Simulation summary

scalar-relativistic r2SCAN predicts that the hydrogen–hafnium neutral-atom pair in isolation (lowest electronic state found, spin-unrestricted) has an expectation value of S² (0.07 Å apart) of 4.00, an expectation value of S² (0.1 Å apart) of 3.96, an expectation value of S² (0.125 Å apart) of 3.96, an expectation value of S² (0.15 Å apart) of 3.96, an expectation value of S² (0.2 Å apart) of 3.94 and an expectation value of S² (0.25 Å apart) of 4.23.
scalar-relativistic r2SCAN gives the carbon–strontium neutral-atom pair in isolation (lowest electronic state found, spin-unrestricted) an expectation value of S² (0.4 Å apart) of 0.68, an expectation value of S² (0.45 Å apart) of 0.00, an expectation value of S² (0.5 Å apart) of 0.00, an expectation value of S² (0.6 Å apart) of 0.00, an expectation value of S² (0.7 Å apart) of 0.00 and an expectation value of S² (0.8 Å apart) of 0.00.
scalar-relativistic r2SCAN predicts that the gallium–iodine neutral-atom pair in isolation (lowest electronic state found, spin-unrestricted) has an expectation value of S² (0.3 Å apart) of 0.00, an expectation value of S² (0.35 Å apart) of 0.00, an expectation value of S² (0.4 Å apart) of 2.00, an expectation value of S² (0.45 Å apart) of 6.01, an expectation value of S² (0.5 Å apart) of 6.00 and an expectation value of S² (0.6 Å apart) of 1.01.
scalar-relativistic r2SCAN gives an isolated pair of neutral I and Re atoms (lowest electronic state found, spin-unrestricted) an expectation value of S² (0.9 Å apart) of 2.01, an expectation value of S² (1 Å apart) of 2.01, an expectation value of S² (1.1 Å apart) of 2.01, an expectation value of S² (1.2 Å apart) of 2.02, an expectation value of S² (1.3 Å apart) of 2.01 and an expectation value of S² (1.4 Å apart) of 0.00.
scalar-relativistic r2SCAN predicts that an isolated pair of neutral Pd and Ag atoms (lowest electronic state found, spin-unrestricted) has an expectation value of S² (0.35 Å apart) of 3.80, an expectation value of S² (0.4 Å apart) of 8.78, an expectation value of S² (0.45 Å apart) of 8.85, an expectation value of S² (0.5 Å apart) of 8.77, an expectation value of S² (0.6 Å apart) of 0.76 and an expectation value of S² (0.7 Å apart) of 0.76.
scalar-relativistic r2SCAN gives an isolated pair of neutral Be and Fe atoms (lowest electronic state found, spin-unrestricted) an expectation value of S² (0.8 Å apart) of 2.02, an expectation value of S² (0.9 Å apart) of 2.04, an expectation value of S² (1 Å apart) of 2.06, an expectation value of S² (1.1 Å apart) of 2.07, an expectation value of S² (1.2 Å apart) of 2.15 and an expectation value of S² (1.3 Å apart) of 2.26.
scalar-relativistic r2SCAN predicts that the manganese–technetium neutral-atom pair in isolation (lowest electronic state found, spin-unrestricted) has an expectation value of S² (0.6 Å apart) of 6.01, an expectation value of S² (0.7 Å apart) of 2.06, an expectation value of S² (0.8 Å apart) of 2.09, an expectation value of S² (0.9 Å apart) of 2.13, an expectation value of S² (1 Å apart) of 2.04 and an expectation value of S² (1.1 Å apart) of 2.11.
scalar-relativistic r2SCAN gives an isolated pair of neutral Cu and Ge atoms (lowest electronic state found, spin-unrestricted) an expectation value of S² (1.2 Å apart) of 3.76, an expectation value of S² (1.3 Å apart) of 3.76, an expectation value of S² (1.4 Å apart) of 3.76, an expectation value of S² (1.5 Å apart) of 0.76, an expectation value of S² (1.6 Å apart) of 0.76 and an expectation value of S² (1.8 Å apart) of 0.76.
scalar-relativistic r2SCAN predicts that the beryllium–hafnium neutral-atom pair in isolation (lowest electronic state found, spin-unrestricted) has an expectation value of S² (1 Å apart) of 0.00, an expectation value of S² (1.1 Å apart) of 0.00, an expectation value of S² (1.2 Å apart) of 0.00, an expectation value of S² (1.3 Å apart) of 0.00, an expectation value of S² (1.4 Å apart) of 0.00 and an expectation value of S² (1.5 Å apart) of 0.00.
scalar-relativistic r2SCAN predicts that the tin–lead neutral-atom pair in isolation (lowest electronic state found, spin-unrestricted) has an expectation value of S² (0.9 Å apart) of 2.00, an expectation value of S² (1 Å apart) of 0.00, an expectation value of S² (1.1 Å apart) of 0.00, an expectation value of S² (1.2 Å apart) of 0.00, an expectation value of S² (1.3 Å apart) of 0.00 and an expectation value of S² (1.4 Å apart) of 0.00.
scalar-relativistic r2SCAN gives the sodium–magnesium neutral-atom pair in isolation (lowest electronic state found, spin-unrestricted) an expectation value of S² (0.8 Å apart) of 0.77, an expectation value of S² (0.9 Å apart) of 0.77, an expectation value of S² (1 Å apart) of 0.77, an expectation value of S² (1.1 Å apart) of 0.77, an expectation value of S² (1.2 Å apart) of 0.77 and an expectation value of S² (1.3 Å apart) of 0.77.
scalar-relativistic r2SCAN gives the vanadium–krypton neutral-atom pair in isolation (lowest electronic state found, spin-unrestricted) an expectation value of S² (0.6 Å apart) of 0.77, an expectation value of S² (0.7 Å apart) of 3.76, an expectation value of S² (0.8 Å apart) of 3.76, an expectation value of S² (0.9 Å apart) of 3.76, an expectation value of S² (1 Å apart) of 3.77 and an expectation value of S² (1.1 Å apart) of 8.76.
scalar-relativistic r2SCAN predicts that the germanium–rubidium neutral-atom pair in isolation (lowest electronic state found, spin-unrestricted) has an expectation value of S² (0.7 Å apart) of 3.77, an expectation value of S² (0.8 Å apart) of 0.76, an expectation value of S² (0.9 Å apart) of 0.76, an expectation value of S² (1 Å apart) of 0.76, an expectation value of S² (1.1 Å apart) of 0.76 and an expectation value of S² (1.2 Å apart) of 0.76.
scalar-relativistic r2SCAN predicts that an isolated pair of neutral Se and La atoms (lowest electronic state found, spin-unrestricted) has an expectation value of S² (0.3 Å apart) of 0.75, an expectation value of S² (0.35 Å apart) of 0.75, an expectation value of S² (0.4 Å apart) of 0.75, an expectation value of S² (0.45 Å apart) of 0.77, an expectation value of S² (0.5 Å apart) of 0.75 and an expectation value of S² (0.6 Å apart) of 8.77.
scalar-relativistic r2SCAN gives an isolated pair of neutral Cl and Ti atoms (lowest electronic state found, spin-unrestricted) an expectation value of S² (1.1 Å apart) of 8.75, an expectation value of S² (1.2 Å apart) of 0.75, an expectation value of S² (1.3 Å apart) of 0.76, an expectation value of S² (1.4 Å apart) of 0.76, an expectation value of S² (1.5 Å apart) of 0.77 and an expectation value of S² (1.6 Å apart) of 0.79.
scalar-relativistic r2SCAN predicts that the iron–zirconium neutral-atom pair in isolation (lowest electronic state found, spin-unrestricted) has an expectation value of S² (0.25 Å apart) of 0.00, an expectation value of S² (0.3 Å apart) of 2.01, an expectation value of S² (0.35 Å apart) of 2.02, an expectation value of S² (0.4 Å apart) of 2.01, an expectation value of S² (0.45 Å apart) of 2.01 and an expectation value of S² (0.5 Å apart) of 2.18.
scalar-relativistic r2SCAN gives the scandium–arsenic neutral-atom pair in isolation (lowest electronic state found, spin-unrestricted) an expectation value of S² (1.2 Å apart) of 2.00, an expectation value of S² (1.3 Å apart) of 2.00, an expectation value of S² (1.4 Å apart) of 2.00, an expectation value of S² (1.5 Å apart) of 2.00, an expectation value of S² (1.6 Å apart) of 2.00 and an expectation value of S² (1.8 Å apart) of 0.10.
scalar-relativistic r2SCAN gives the oxygen–iodine neutral-atom pair in isolation (lowest electronic state found, spin-unrestricted) an expectation value of S² (0.5 Å apart) of 0.76, an expectation value of S² (0.6 Å apart) of 0.76, an expectation value of S² (0.7 Å apart) of 0.75, an expectation value of S² (0.8 Å apart) of 0.75, an expectation value of S² (0.9 Å apart) of 0.75 and an expectation value of S² (1 Å apart) of 0.76.
scalar-relativistic r2SCAN gives an isolated pair of neutral V and Rb atoms (lowest electronic state found, spin-unrestricted) an expectation value of S² (2 Å apart) of 12, an expectation value of S² (2.2 Å apart) of 12, an expectation value of S² (2.4 Å apart) of 12, an expectation value of S² (2.6 Å apart) of 6.10 and an expectation value of S² (2.8 Å apart) of 6.11.
scalar-relativistic r2SCAN gives the vanadium–copper neutral-atom pair in isolation (lowest electronic state found, spin-unrestricted) an expectation value of S² (1.1 Å apart) of 6.02, an expectation value of S² (1.2 Å apart) of 6.02, an expectation value of S² (1.3 Å apart) of 6.02, an expectation value of S² (1.4 Å apart) of 6.03, an expectation value of S² (1.5 Å apart) of 6.04 and an expectation value of S² (1.6 Å apart) of 6.06.
scalar-relativistic r2SCAN predicts that the calcium–antimony neutral-atom pair in isolation (lowest electronic state found, spin-unrestricted) has an expectation value of S² (0.25 Å apart) of 1.43, an expectation value of S² (0.3 Å apart) of 0.76, an expectation value of S² (0.35 Å apart) of 3.75, an expectation value of S² (0.4 Å apart) of 3.76, an expectation value of S² (0.45 Å apart) of 0.76 and an expectation value of S² (0.5 Å apart) of 3.76.
scalar-relativistic r2SCAN predicts that the tungsten–bismuth neutral-atom pair in isolation (lowest electronic state found, spin-unrestricted) has an expectation value of S² (1 Å apart) of 0.75, an expectation value of S² (1.1 Å apart) of 0.75, an expectation value of S² (1.2 Å apart) of 0.75, an expectation value of S² (1.3 Å apart) of 0.78, an expectation value of S² (1.4 Å apart) of 0.82 and an expectation value of S² (1.5 Å apart) of 0.94.
scalar-relativistic r2SCAN gives the boron–silver neutral-atom pair in isolation (lowest electronic state found, spin-unrestricted) an expectation value of S² (1.5 Å apart) of 0.00, an expectation value of S² (1.6 Å apart) of 0.00 and an expectation value of S² (1.8 Å apart) of 0.00.
scalar-relativistic r2SCAN gives the phosphorus–iron neutral-atom pair in isolation (lowest electronic state found, spin-unrestricted) an expectation value of S² (1.1 Å apart) of 0.75, an expectation value of S² (1.2 Å apart) of 3.76, an expectation value of S² (1.3 Å apart) of 0.76, an expectation value of S² (1.4 Å apart) of 0.78, an expectation value of S² (1.5 Å apart) of 0.81 and an expectation value of S² (1.6 Å apart) of 0.90.